DFT results

otherwise clean Si(001)-2×1, with one C atom in the nearest like top site that isn't bonded to the site, reaction SiH2Cl* → SiH2* + Cl* (decomposition of an adsorbed fragment; the group's Cl moves to a surface Si atom that is three or more bonds from its site, and its Si atom bonds to a surface Si atom that is two bonds from its site) at the two atoms of one dimer (Si-SiH2Cl and Si-Cl), 2.36 nm² cell by RPBE//r2SCAN+rVV10 (remark: not checked against measurements; the reference surface relaxed to a lower form) => reaction energy into the product at the optimal site identified -0.51 eV